At the DFT-HSE06 level, intermetallic W5Mo4 (#139) (at a pressure of 5 GPa) shows a theoretical Eg of 0.00 eV.
According to DFT-PBEsol, Sr3BaAsSbBr2 (#6) (remark: doubtful) has a conduction-band effective mass of 0.39 m0.
According to MACE-MPA-0 (machine-learned potential), intermetallic Sr2MgIn3 (#8) has a G_Hill of 18.63 GPa, a Hill Young's modulus EH of 46.09 GPa, a Poisson's ratio (Hill) of 0.237, a longitudinal wave velocity of the polycrystalline aggregate of 3.300 km/s, an isotropic aggregate VS of 1.937 km/s and an elastic Debye temperature θD of 205.0 K.
At the DFT-HSE06 level, Eu2FeH6 (europium iron hydride) (#225) (ε_biax = +0.5% in the (001) plane) shows an atomic volume of 11.0 Å^3/atom.
At the r2SCAN+rVV10 level, Pb2Zn2S3Te (Pm) (on the lattice of Pb2Cd2S3Te) shows a theoretical direct band gap of 1.606 eV.
At the r2SCAN+D4 level, Ba2SeS2 (#12) shows a lowest Γ-point phonon frequency excluding acoustic modes (imaginary reported as negative) of 30.75 cm^-1, a mean high-frequency relative permittivity of 5.609 and a static refractive index n(0) averaged over directions of 2.368.
At the DFT-r2SCAN level, MgCd2O3 (P-3m1) (-0.75% biaxial strain in the (0001) plane) (remark: without LO-TO splitting) shows a highest-frequency Γ mode without LO–TO splitting of 529 cm^-1.
According to SevenNet-l3i5 (machine-learned potential), AgCuAlTe3 (P1) has a G_Hill of 12.49 GPa, a Hill Young's modulus EH of 34.01 GPa, a highest zone-center phonon frequency of the computed cell of 299.4 cm^-1, a Poisson's ratio (Hill) of 0.362, a longitudinal wave velocity of the polycrystalline aggregate of 3.263 km/s and an isotropic aggregate VS of 1.518 km/s.
At the DFT (LDA) level, Cu2GeTe3 (copper germanium telluride) (#44) (ε_biax = -2% in the (010) plane) shows an electronic density of states near the Fermi level (within about 0.2 eV) of 0.169 states/eV per atom.
At the PET-MAD-S 1.6 (machine-learned potential) level, ordered Ge0.75Si0.25 (#51) (remark: without LO-TO splitting) shows a highest-frequency Γ mode without LO–TO splitting of 391 cm^-1.
At the DFT-r2SCAN level, InGa2AlSb4 (Cm) shows a density of 5.229 g/cm³, an average distance from each atom to its closest neighbor of 2.675 Å, a lattice parameter a of 14.64 Å, a cell parameter along the b axis of 4.417 Å, a lattice parameter c of 7.660 Å and a β (conventional cell) of 100.0 deg.
At the r2SCAN-L level, Ti3SnO8 (P-43m) shows an atomic volume of 9.8 Å^3/atom.
At the r2SCAN+SOC level, Al2Ga4N4SbP (#8) shows an atomic volume of 14.6 Å^3/atom.
At the DFT-HSE06 level, CaRh3GaGe (P-6m2) shows a ΔEf of -0.86 eV/atom.
At the DD-PBE0 level, MgK2H3F (#71) shows a theoretical Eg of 6.36 eV.
According to r2SCAN+SOC, Li2GeSe3 (Imm2) has a theoretical direct band gap of 1.011 eV.
According to DFT-PBEsol, intermetallic Sc2CuIn (#123) has a ρ × λ (directional average) of 13.37 10⁻¹⁶ Ω m², an ab-plane ρ × λ of 12.34 10⁻¹⁶ Ω m², a c-axis resistivity scaling figure of merit (ρ0λ) of 16.05 10⁻¹⁶ Ω m², a Poisson's ratio (Hill) of 0.286, a longitudinal wave velocity of the polycrystalline aggregate of 4.933 km/s and an isotropic aggregate VS of 2.700 km/s.
At the AM05 level, intermetallic BaSr2MgAg2 (#107) shows an electronic density of states near the Fermi level (within about 0.4 eV) of 0.811 states/eV per atom.
At the DFT-r2SCAN level, intermetallic W2CuNi (#25) shows an electronic density of states near the Fermi level (within about 0.2 eV) of 0.673 states/eV per atom and a ⟨vF⟩ of 3.555 10⁵ m/s.
At the DFT-r2SCAN level, orthorhombic perovskite strontium zirconate (#62) (shear strain of +6.75% between the [010] and [100] directions) (remark: without LO-TO splitting) shows a highest-frequency Γ mode without LO–TO splitting of 791 cm^-1.
According to BEEF-vdW, intermetallic VMo (#221) (remark: without LO-TO splitting) has a highest-frequency Γ mode without LO–TO splitting of 289 cm^-1.
At the MS1 level, ordered Mg0.75Zn0.25O (#65) (under biaxial strain of +3.6% in the (001) plane, other dimensions fixed) shows a strain energy of 29.45 meV/atom and an avg. in-plane stress (+ = tension) of 12.74 GPa.
At the PET-OMat-S (machine-learned potential) level, intermetallic V8Rh (#139) (+1.2% strain applied along the [001] axis) (remark: without LO-TO splitting) shows a highest-frequency Γ mode without LO–TO splitting of 312 cm^-1.
According to PET-OMAD-S (machine-learned potential), ordered Sr3Si0.5Ge0.5O (#44) (at a pressure of 0.5 GPa) has an atomic volume of 24.7 Å^3/atom.